{"compound": "CuCrP2Se6 (copper chromium selenophosphate)", "space_group": "C2, No. 5", "method": "r2SCAN+rVV10", "density [g/cm³]": 4.88, "energy above competing phases [meV/atom]": -19, "cohesive energy [eV/atom]": 3.45}
{"compound": "TiPt3", "space_group": "P63/mmc, No. 194", "method": "DFT (r2SCAN)", "density [g/cm³]": 17.44, "energy above competing phases [meV/atom]": 14, "cohesive energy [eV/atom]": 6.34, "states at Fermi level [per eV per atom]": 0.24}
{"compound": "Na2MgB4", "space_group": "R-3m, No. 166", "method": "DFT (r2SCAN)", "density [g/cm³]": 2.07, "cohesive energy [eV/atom]": 4.05, "states at Fermi level [per eV per atom]": 0.24}
{"compound": "Ta3BeB5 (111)", "space_group": "Amm2, No. 38", "method": "DFT (r2SCAN)", "surface energy [J/m²]": 2.37}
{"compound": "Zr9Sn4C6", "space_group": "R-3m, No. 166", "method": "DFT (r2SCAN)", "volume [Å³ per atom]": 16.9}
{"compound": "Ba2PdGeSi2", "space_group": "Pmm2", "method": "r2SCAN+rVV10", "volume [Å³ per atom]": 25.9}
{"compound": "CsLi3Ba4As3", "space_group": "P3m1", "system": "(0001) surface", "method": "r2SCAN+rVV10", "surface energy [J/m²]": 0.15}
{"compound": "Ge3SiO8 (20-21)", "space_group": "P3221, No. 154", "method": "DFT (r2SCAN)", "surface energy [J/m²]": 1.18}
{"compound": "RbNb2O4", "space_group": "Amm2", "system": "(010) surface", "method": "DFT (r2SCAN)", "surface energy [J/m²]": 1.01}
{"compound": "Sr5Rh16O32", "space_group": "P1, No. 1", "method": "DFT (r2SCAN)", "density [g/cm³]": 6.99, "energy above competing phases [meV/atom]": 22, "cohesive energy [eV/atom]": 4.91, "states at Fermi level [per eV per atom]": 0.32}
{"compound": "Rh4Pd3", "space_group": "R-3m, No. 166", "method": "DFT-PBEsol", "volume [Å³ per atom]": 13.9}
{"compound": "Ba5Ge2N6", "space_group": "C2/m, No. 12", "method": "HSE06 with spin-orbit coupling", "calculated band gap [eV]": 2.16}
{"compound": "GaAl3O6 (0001)", "space_group": "R3, No. 146", "method": "DFT (r2SCAN)", "surface energy [J/m²]": 1.57}
{"compound": "KNiZnGa4", "space_group": "P4/mmm, No. 123", "method": "DFT (r2SCAN)", "density [g/cm³]": 5.28, "energy above competing phases [meV/atom]": 216, "cohesive energy [eV/atom]": 2.68, "states at Fermi level [per eV per atom]": 0.45}
{"compound": "Mg31Zn8RuO40", "space_group": "P4/mmm", "method": "hybrid DFT (HSE06)", "calculated band gap with spin-orbit coupling [eV]": 2.64}
{"compound": "AlZrTe", "space_group": "P4/nmm, No. 129", "method": "r2SCAN+rVV10", "formation energy [eV per atom]": -0.70}
{"compound": "Sc7O8 (100)", "space_group": "Fm-3m, No. 225", "method": "DFT (r2SCAN)", "surface energy [J/m²]": 1.13}
{"compound": "Y3Ni2ZnN", "space_group": "Fd-3m", "method": "DFT (r2SCAN)", "bulk modulus [GPa]": 109}
{"compound": "MgAs2O5", "space_group": "P-1", "method": "DFT (r2SCAN)", "volume [Å³ per atom]": 14.6}
{"compound": "LaBN2", "space_group": "R-3c, No. 167", "method": "r2SCAN+rVV10", "bulk modulus [GPa]": 148}
{"compound": "Ca15Ag16Zn(PO4)16", "space_group": "P1", "method": "DFT (r2SCAN)", "magnetic moment [μB per atom]": 0.00}
{"compound": "Bi2NiO4 (001)", "space_group": "P4/ncc, No. 130", "system": "NM calculation", "method": "r2SCAN+U", "surface energy [J/m²]": 0.52}
{"compound": "In8Ga3AlAs12 (110)", "space_group": "I-4, No. 82", "method": "DFT (r2SCAN)", "surface energy [J/m²]": 0.62}
{"compound": "Co2Ni3Be4Si2 (112)", "space_group": "Immm, No. 71", "method": "DFT (r2SCAN)", "work function [eV]": 4.82}
{"compound": "Cu3S2", "space_group": "R-3m", "method": "DFT (r2SCAN)", "density [g/cm³]": 5.43, "energy above competing phases [meV/atom]": 26, "cohesive energy [eV/atom]": 3.76, "states at Fermi level [per eV per atom]": 0.53}
{"compound": "Pa2Ta4Al7", "space_group": "R-3m", "method": "DFT (r2SCAN)", "volume [Å³ per atom]": 17.7}
{"compound": "CoTi3V4S14", "space_group": "P3", "method": "DFT (r2SCAN)", "magnetic moment [μB per atom]": 0.14}
{"compound": "Ta2Be17 (12-32)", "space_group": "R-3m, No. 166", "method": "DFT (r2SCAN)", "surface energy [J/m²]": 2.79}
{"compound": "Ti3Al", "space_group": "P63/mmc", "method": "DFT (r2SCAN)", "formation energy [eV per atom]": -0.30, "expt.": "formation enthalpy -101.2 kJ/mol (from fcc Al and alpha-Ti)"}
{"compound": "Mg4Al6O12Te", "space_group": "I-43m, No. 217", "method": "hybrid DFT (HSE06)", "calculated band gap [eV]": 4.50}
{"compound": "FeNiP", "space_group": "P-62m", "system": "(11-21) surface, slab: large", "method": "DFT (r2SCAN)", "adsorption energy of F by r2SCAN [eV]": -0.63}
{"compound": "Mg4W3Mo2N10H2 (0001)", "space_group": "P63/mmc, No. 194", "method": "HSE06, as a correction to r2SCAN+rVV10", "ionisation energy by HSE06 at the most stable face [eV]": 1.53, "electron affinity by HSE06 [eV]": 0.64}